* methylated amorphous SiO2 (a model of SiOCH), with 2.8 Si-CH3 and 1.4 OH per nm², (benzene)(1,3-cyclohexadiene)ruthenium adsorbed on a full inhibitor layer of (dimethylamino)trimethylsilane (bound by SiMe3(NMe2) + H* → SiC3H9* + C2H7N; 0.7 per nm²), 1.45 nm² cell, gas at 10 Pa: transition-state theory on HSE06-D3(BJ)//r2SCAN+rVV10 (remark: not checked against measurements; one patch of a glass that a learned potential made; the slab may have a lower form; with estimated vibrations) log10 θeq of the intact molecule at 250 °C, neglecting reactions -7.7